β-Si3N4(0001) with 6.0 NH2 and 6.0 NH per nm², reaction N-H* + N-Zr(NMe2)3* → (N)2Zr(NMe2)2* + HNMe2 (later ligand exchange; following N-H* + Zr(NMe2)4 → N-Zr(NMe2)3* + HNMe2; the grafted Zr is bonded to one NH and one NH2 of the surface), 1.50 nm² cell by transition-state theory on HSE06-D3(BJ)//r²SCAN+rVV10 (remark: r2SCAN+rVV10 missed its lab check on barriers; may be largely strain) => base-10 logarithm of the rate constant in s⁻¹ for crossing the activation barrier at 100 °C 5.0, base-10 logarithm of the rate constant in s⁻¹ for crossing the activation barrier at 200 °C 6.7, base-10 logarithm of the rate constant in s⁻¹ for crossing the activation barrier at 300 °C 7.8, base-10 logarithm of the rate constant in s⁻¹ for crossing the activation barrier at 400 °C 8.6
Wulff-shaped particle of θ (C2/m) Al2O3, clean surfaces, from bulk and surface energies only by r²SCAN on r²SCAN+rVV10 geometries (remark: the same calculation in r2SCAN+rVV10 missed its lab check) => equivalent sphere diameter below which it is more stable than the α (corundum, R-3c) phase (at that phase's density) 6.4 nm
OH-terminated amorphous Ta<sub>2</sub>O<sub>5</sub> (4.7 OH nm⁻²), band of the bend of OH bonded to Ta (the 3rd highest in wavenumber of 3 such; one mode per cell), in-plane cell area of 1.3 nm² by DFT-PBEsol (remark: not checked against measurements; one small patch, and a learned potential made the glass; less sure, as it couples to atoms that were held; rough, from few k-points) => in-plane IR intensity per cell (x + y) 310 km/mol
the first transition state in the aqueous cleavage of the Si-Si bond of Si(SiH3)(OH)2-SiH3 (a cluster model of silicon) by water, 2 further explicit waters, in pure water, direct path with no adduct; at this point: Si-O forms and Si-Si breaks by B3LYP-D4/C-PCM => Si(central)–Si(leaving) bond length 3.541 Å, magnitude of the imaginary vibrational frequency 56 1/cm, length of the forming Si–O bond 1.709 Å, ∠(forming bond, bond to LG) 168 degrees
Zn_Hf defect near the interface between amorphous HfO<sub>2</sub> and the amorphous InGa<sub>3</sub>Zn<sub>2</sub>O<sub>8</sub> beneath it, a-HfO<sub>2</sub> side, 2.5 Å from interface 2, site with 6 O nearest neighbors by DFT-r2SCAN (remark: one site in one model; includes a wider rearrangement of the stack; involves a charge at which the stack's own anions bond to each other; not converged with the cell's size; the same calculation in HSE06 missed its lab check) => effective electron correlation energy, U_eff, of the defect in charge state +1 -0.75 eV, effective electron correlation energy, U_eff, of the defect in charge state 0 1.29 eV, effective electron correlation energy, U_eff, of the defect in charge state -1 -0.79 eV
diamond cubic silicon (Fd-3m), tin–cobalt defect pair (Sn<sub>Si</sub>–Co<sub>i</sub>), charge +1, spin 1, about C2v symmetry, nucleus: Sn with 4 Si at 2.52 to 2.57 Å and 1 Co at 2.85 Å, part of the defect, 2.85 Å from the atom with the most spin by DFT-HSE06 (remark: rough, as it's sensitive to the k-mesh; the isotropic part lacks core polarization) => smallest-magnitude principal value of the ¹¹⁹Sn hyperfine tensor -35.9 MHz, intermediate-magnitude principal component of the tin-119 hyperfine interaction -37.4 MHz, principal ¹¹⁹Sn hyperfine coupling constant of largest magnitude -46.6 MHz
Si-for-Al substitution at the NiAl(110)‖w-AlN(000-1) (N-terminated) coincidence interface, 0.93 nm² of interface per solute atom, surface cell ratio 8:11, relative rotation 12.4°, residual AlN strain 3.7% / -2.7% by DFT-r2SCAN (remark: this method missed its lab check; an idealized interface, with no sites tried inside the AlN; the conductor would break within itself first) => Rice-Wang change in work of separation per solute atom, solute on the NiAl fracture surface (negative if embrittling) -0.11 eV, change in work of separation per unit area, solute on the NiAl fracture surface -0.02 J/m2
In-Ga-Zn oxide (amorphous, 2:3:1 metal atomic ratio), Ga atom (bonded to 5 O; 3.67 Å from the defect) at interstitial H (charge -1; as H on metal; nearest metals In at 1.7 Å, In at 3.0 Å, Ga at 3.1 Å, Ga at 3.3 Å and Ga at 3.6 Å) by DFT-r2SCAN (remark: not checked against measurements; a learned potential made the glass; usually not the lowest form at this charge; without the cell's charged background, about 0.2 eV higher per unit of positive charge; with the core hole its sign may differ) => initial-state chemical shift of the Ga 1s binding energy from its mean in the defect-free film 0.42 eV, Ga 1s BE shift (initial state only, same atom, defective minus pristine) -0.08 eV
amorphous In-Ga oxide (In:Ga = 1:1), Ga atom (bonded to 4 O; 3.35 Å from the defect) at an O vacancy holding one H (charge -1; as H on metal; the missing O was bonded to 3 In and 1 Ga; nearest metals Ga at 1.5 Å, In at 2.4 Å, In at 2.4 Å, In at 2.5 Å and Ga at 3.6 Å) by HSE06 on r²SCAN geometries (remark: such values missed their lab check; a learned potential made the glass; it may ionize in a larger cell; metals trap two of the electrons, and in HSE06 such forms are almost never as stable as charge +1) => NQCC C_Q for Ga-71 10.7 MHz
reaction HCl* → Cl* + H* on Al-terminated Al<sub>3</sub>Ta(110) precovered with 9.3 C per nm², in-plane cell area 1.4 nm² by harmonic transition-state theory on r²SCAN+rVV10//rev-vdW-DF2 (remark: the same calculation in rev-vdW-DF2 missed its lab check on clean surfaces' barriers; the surface itself rearranges; an adsorbed state may be short-lived; the layer has a lower arrangement that the search missed; the barrier may be far too high, as the path may not begin at the reactant's lowest pose; the layer rearranges into a higher form than its reference, and a lower one may exist; the search may have missed a lower arrangement of the layer; may include a further rebuilding of the surface) => log10 k<sub>f</sub>(200 °C) in s⁻¹ 9.3, log10 k<sub>f</sub>(300 °C) in s⁻¹ 9.8, log10 k<sub>f</sub>(400 °C) in s⁻¹ 10.1
clean InAs(001) beta2(2x4), reaction Si2H6(g) → SiH3* + SiH3* (dissociative adsorption) at the two atoms of one dimer (bare As and bare As), one of the top dimers, in-plane cell area 2.96 nm² by r²SCAN+rVV10 => TS bond distance Si-As, shorter of the two bonds formed in the reaction 2.38 Å, TS bond distance Si-As, longer of the two bonds formed in the reaction 2.87 Å, transition-state interatomic distance of the Si–Si bond broken in the reaction 2.85 Å, lower bound on the imaginary frequency of the transition state 181 1/cm
amorphous As2Se3, reaction As-Se + NH3 → As-NH2 + H-Se of one molecule with one As-Se bond, at one 2.41 Å bond picked as typical, with the attacked As bonded to 3 Se, and the leaving Se to 2 As at an angle of 94° to the bond by r²SCAN+rVV10 (remark: barely checked against measurements; a learned potential made the glass; other bonds change too; probably about 0.2 eV too low, to judge by coupled cluster on molecules; includes the molecule's move from another atom, where it may react more easily; a higher saddle may lie on the way) => barrier height from the molecule's lowest-energy configuration adjacent to the bond 1.87 eV
In-Ga-Zn oxide (amorphous, 2:1:3 metal atomic ratio), Zn atom (bonded to 4 O at 1.95 to 2.03 Å), pristine structure from quench run 4 by LAK on r²SCAN geometries (remark: such values missed their lab check; a learned potential made the glass) => ⁶⁷Zn quadrupole coupling constant (C_Q) 23.8 MHz
Si4O5N2 on Si(001), Si atom (bonded to 2 O at 1.64 to 1.69 Å and 2 N at 1.69 to 1.77 Å; bonded to the added N; 1.7 Å into the amorphous Si4O5N2 from the interface) at an O vacancy with added NH (charge 0; 0.2 Å into the amorphous Si4O5N2 from the interface) in a stack by HSE06 ΔSCF (remark: atoms' shifts narrowly missed their lab check; one small model of the interface; the frozen core made Si's shifts 12% too large in test molecules) => Si 2p CLS vs. the same atom with the defect absent -0.44 eV
HF/H<sub>3</sub>O⁺-mediated Hf–O bond cleavage in Hf(OH)<sub>3</sub>–OTi(OH)<sub>3</sub> in water, a cluster model of doped or mixed HfO<sub>2</sub>, 3 extra explicit H2O, [etchant] = 1 M (pre-associated), not the lowest path found, metal first coordinates the incoming group by ωB97M-V/C-PCM//B3LYP-D4 (remark: this method missed its lab check; the metal has fewer neighbors than in many solids, so may react far more easily than its film; the metal may hold too few waters; ωB97M-V's barriers on metals are below measured ones; forms with a further bridge, which can be much lower, were left out) => Δ‡G at 25 °C (greatest increase from the reactants or any preceding local minimum) 82.8 kJ mol⁻¹
bare Ir(111), C atom (in C11H10Co2O5; bonded to O and Co; one of 3 alike) of the adsorbed product of the step CCTBA → CO* + C11H10Co2O5* (CCTBA dissociates at its Co-C bond), coverage 0.98 per nm² by r²SCAN on r²SCAN+rVV10 geometries (remark: the product may have lower forms; a charge-transfer final state, so the main line may lie higher) => final-state partial charge on C from Bader analysis, including the charge of the core hole 0.40 e, adsorbate Bader electron gain in the core-hole state (overstates charge transfer) 0.89
amorphous In-Ga oxide (In:Ga = 2:1), O atom (bonded to 2 In and 2 Ga; 3.20 Å from the defect) at an O vacancy holding two H (charge 0; as two H on metals; the missing O was bonded to 2 In and 2 Ga; nearest metals In at 1.9 Å, Ga at 2.1 Å, In at 2.1 Å, Ga at 2.9 Å and Ga at 3.4 Å) by DFT-r2SCAN (remark: such values missed their lab check; a learned potential made the glass; includes a lasting rearrangement of the glass) => nuclear quadrupole coupling constant C_Q of ¹⁷O -2.93 MHz, asymmetry η<sub>Q</sub> of the quadrupole coupling tensor 0.63
In-Ga-Zn oxide (amorphous, 5:1:6 metal atomic ratio), O atom (bonded to 2 In and 2 Zn at 1.99 to 2.27 Å), pristine structure from quench run 7 by r²SCAN with semicore states (remark: such values missed their lab check; a learned potential made the glass) => nuclear quadrupole coupling constant C_Q of ¹⁷O -2.96 MHz
bare rutile GeO2(110), ordered monolayer of C6H6O (R-OH → RO* + H*, R = phenyl, H* on a surface anion), 2.8 molecules per nm², 1 per cell by rev-vdW-DF2 (remark: sensitive to the slab's thickness) => mean number of adsorbate–substrate bonds 1 per molecule, adsorbate oxygen to surface germanium bond length 1.88 Å
abstraction reaction Ni(dmap)2 + CH<sub>3</sub> -> Ni(CH<sub>3</sub>N(CH<sub>3</sub>)CH<sub>2</sub>CH(CH<sub>2</sub>)O)(dmap) + CH<sub>4</sub> (gas phase), dmap: 1-dimethylamino-2-propoxide by transition-state theory with Eckart tunneling on PW6B95-D3(BJ)//ωB97X-D3(BJ) (remark: not checked against measurements) => log10 k<sub>HPL</sub> at 100 °C (k in cm³/molecule/s) -18.4, log10 k<sub>HPL</sub> at 200 °C (k in cm³/molecule/s) -17.5, log10 k<sub>HPL</sub> at 300 °C (k in cm³/molecule/s) -16.8, log10 k<sub>HPL</sub> at 400 °C (k in cm³/molecule/s) -16.2
ZrO<sub>2</sub>(-111) (monoclinic, hydroxylated, bridging OH at 4.5 nm⁻²), O atom (bonded to H and C, and to Zr of the surface; donating an H bond to O) of intact adsorbed CF3COOH, surface concentration Γ = 0.75 nm⁻² by HSE06 ΔSCF on r²SCAN+rVV10 geometries (remark: not checked against measurements; at best metastable, as a reacted form is lower; a bond of the surface opens) => O 1s CLS vs. gaseous CF<sub>3</sub>COOH (O site bonded to H and C) -4.04 eV
a shorted capacitor of wurtzite Al0.67Sc0.33N (0001) on Pt(111) and under Pd(111), 8 cation planes thick, ordered alloy with zigzag chains of the rarer cation, fcc Pt and fcc Pd strained to fit the film, abrupt single-domain model by PBEsol on r²SCAN+rVV10 geometries (remark: not checked against measurements; such voltages were far off in lab checks, mostly with the wrong sign) => built-in voltage V<sub>bi</sub> (top minus bottom electron barrier, D = 0) -0.05 V
a-Ga-Zn-O (cation ratio Ga:Zn = 1:2), Zn atom (neighbours O at 1.85, 1.87 and 2.02 Å; nearest metal Zn at 2.80 Å; 2.31 Å from the defect) at an O vacancy (charge +2; the missing O was bonded to 1 Ga and 3 Zn; nearest metals Ga at 2.1 Å, Zn at 2.3 Å, Zn at 2.4 Å, Zn at 2.5 Å and Zn at 3.2 Å) by LAK ΔSCF on r²SCAN geometries (remark: not checked against measurements; a learned potential made the glass; without the cell's charged background, about 0.2 eV higher per unit of positive charge) => E<sub>B</sub>(Zn 2p) − ⟨E<sub>B</sub>(Zn 2p, defect-free film)⟩ 0.76 eV
single N adatom on a freestanding 1T-SnSe<sub>2</sub> monolayer by DFT-HSE06 (remark: the same atoms are lower as another defect; such values missed their lab check) => donor level (+1/0) above E<sub>v</sub> 0.50 eV, donor level (+1/0) below E<sub>c</sub> 1.02 eV, charge-state transition energy E(+1/0) on the absolute vacuum scale -6.08 eV